A Ga atom (bonded to 4 O; 3.94 Å from the defect) at an O vacancy holding one H (charge +1; as H on metal; the missing O was bonded to 1 In and 3 Zn; nearest metals Zn at 1.8 Å, Zn at 2.0 Å, In at 2.2 Å, Zn at 2.6 Å and Ga at 3.3 Å) in am-InGaZnO$_4$ was studied in r²SCAN (remark: such values missed their lab check; a learned potential made the glass), where its quadrupole coupling C_Q of ⁷¹Ga equals 18.2 MHz and its field-gradient asymmetry η equals 0.71.

Within r²SCAN, a Ga atom (bonded to 4 O at 1.82 to 1.93 Å) in amorphous mixed oxide of indium, gallium and zinc in the atomic proportions 1:4:1 (no defects, quench #1) (remark: such values missed their lab check; a learned potential made the glass) is found to have a quadrupole coupling C_Q of ⁷¹Ga of 10.2 MHz and a field-gradient asymmetry η of 0.72.

Within LAK on r2SCAN geometries, a Ga atom (bonded to 4 O; 3.79 Å from the defect) at an O vacancy holding one H (charge +1; as H on metal; the missing O was bonded to 3 Ga; nearest metals Ga at 1.8 Å, Ga at 1.9 Å, Ga at 2.4 Å, Ga at 3.3 Å and Ga at 3.6 Å) in amorphous Ga2O3 (remark: such values missed their lab check; a learned potential made the glass; the sign means little, as η is near 1) is found to have a quadrupole coupling C_Q of ⁷¹Ga of 19.1 MHz.

A Ga atom (bonded to 4 O at 1.84 to 1.89 Å) in amorphous mixed oxide of indium, gallium and zinc in the atomic proportions 1:1:2 (no defects, quench #5) was studied in HSE06 on r2SCAN geometries (remark: such values missed their lab check; a learned potential made the glass), where its quadrupole coupling C_Q of ⁷¹Ga equals -9.2 MHz.

A Ga atom (neighbours O at 1.84, 1.85 and 1.88 Å; H at 1.56 Å; nearest metal Ga at 3.09 Å; 1.56 Å from the defect) at an O vacancy holding one H (charge -1; as H on metal; the missing O was bonded to 1 In, 1 Ga and 1 Zn; nearest metals Ga at 1.7 Å, In at 2.1 Å, Zn at 2.5 Å, Ga at 2.9 Å and Ga at 3.1 Å) in amorphous mixed oxide of indium, gallium and zinc in the atomic proportions 1:2:1 was studied in r²SCAN (remark: such values missed their lab check; a learned potential made the glass; it may ionize in a larger cell; metals trap two of the electrons, and in HSE06 such forms are almost never as stable as charge +1), where its quadrupole coupling C_Q of ⁷¹Ga equals 15.6 MHz and its field-gradient asymmetry η equals 0.63.

Within r2SCAN with semicore states, a Ga atom (bonded to 4 O at 1.81 to 1.90 Å) in amorphous In-Ga mixed oxide with a molar In-to-Ga ratio of 1:1 (no defects, quench #2) (remark: such values missed their lab check; a learned potential made the glass; the sign means little, as η is near 1) is found to have a quadrupole coupling C_Q of ⁷¹Ga of 29.7 MHz.

A Ga atom (bonded to 4 O; 3.44 Å from the defect) at interstitial H (charge -1; as a hydroxyl; nearest metals Ga at 2.5 Å, Zn at 2.5 Å, Ga at 2.6 Å, In at 3.0 Å and Zn at 3.4 Å) in amorphous mixed oxide of indium, gallium and zinc in the atomic proportions 1:3:2 was studied in HSE06 on r2SCAN geometries (remark: such values missed their lab check; a learned potential made the glass; metals trap two of the electrons, and in HSE06 such forms are almost never as stable as charge +1), where its quadrupole coupling C_Q of ⁷¹Ga equals -13.6 MHz.

A Ga atom (bonded to 4 O at 1.79 to 1.93 Å) in amorphous mixed oxide of indium, gallium and zinc in the atomic proportions 2:1:3 (no defects, quench #2) was studied in r²SCAN (remark: such values missed their lab check; a learned potential made the glass), where its quadrupole coupling C_Q of ⁷¹Ga equals 18.3 MHz and its field-gradient asymmetry η equals 0.67.

A Ga atom (bonded to 5 O; 3.78 Å from the defect) at interstitial H (charge +1; as a hydroxyl; nearest metals In at 2.5 Å, In at 2.7 Å, In at 2.7 Å, In at 2.9 Å and In at 3.0 Å) in amorphous In-Ga mixed oxide with a molar In-to-Ga ratio of 3:1 was studied in HSE06 on r2SCAN geometries (remark: such values missed their lab check; a learned potential made the glass; includes a lasting rearrangement of the glass), where its quadrupole coupling C_Q of ⁷¹Ga equals 8.9 MHz.

Within r²SCAN, a Ga atom (bonded to 5 O; 3.34 Å from the defect) at interstitial H (charge -1; as H on metal; nearest metals In at 1.8 Å, In at 2.1 Å, Ga at 3.3 Å, Zn at 3.4 Å and In at 3.6 Å) in amorphous mixed oxide of indium, gallium and zinc in the atomic proportions 2:2:1 (remark: such values missed their lab check; a learned potential made the glass; usually not the lowest form at this charge) is found to have a quadrupole coupling C_Q of ⁷¹Ga of -15.9 MHz and a field-gradient asymmetry η of 0.40.

A Ga atom (bonded to 4 O at 1.84 to 1.90 Å) in amorphous Ga-Zn mixed oxide with a molar Ga-to-Zn ratio of 1:1 (no defects, quench #1) was studied in r2SCAN with semicore states (remark: such values missed their lab check; a learned potential made the glass), where its quadrupole coupling C_Q of ⁷¹Ga equals 8.2 MHz.

A Ga atom (bonded to 6 O; to 5 O without the defect; 3.82 Å from the defect) at an O vacancy holding one H (charge -1; as H on metal; the missing O was bonded to 2 Ga and 1 Zn; nearest metals Ga at 1.4 Å, Zn at 1.5 Å, Ga at 2.1 Å, Zn at 3.1 Å and Ga at 3.3 Å) in amorphous Ga-Zn mixed oxide with a molar Ga-to-Zn ratio of 2:1 was studied in LAK on r2SCAN geometries (remark: such values missed their lab check; a learned potential made the glass; metals trap two of the electrons, and in HSE06 such forms are almost never as stable as charge +1), where its quadrupole coupling C_Q of ⁷¹Ga equals 12.8 MHz.

Within HSE06 on r2SCAN geometries, a Ga atom (bonded to 5 O at 1.90 to 2.02 Å) in amorphous In-Ga-Zn oxide (In:Ga:Zn = 2:1:1) (defect-free, quenched sample 4) (remark: such values missed their lab check; a learned potential made the glass) is found to have a quadrupole coupling C_Q of ⁷¹Ga of 11.7 MHz.

A Ga atom (bonded to 4 O; 3.74 Å from the defect) at interstitial H (charge -1; as a hydroxyl; nearest metals Ga at 2.3 Å, Zn at 2.4 Å, Ga at 2.7 Å, Ga at 2.8 Å and Zn at 2.9 Å) in amorphous Ga-Zn oxide (Ga:Zn = 1:2) was studied in LAK on r2SCAN geometries (remark: such values missed their lab check; a learned potential made the glass; metals trap two of the electrons, and in HSE06 such forms are almost never as stable as charge +1), where its quadrupole coupling C_Q of ⁷¹Ga equals 15.6 MHz.